AlCo3Pt2 [No. 123] by r2SCAN => volume 13 Å³/atom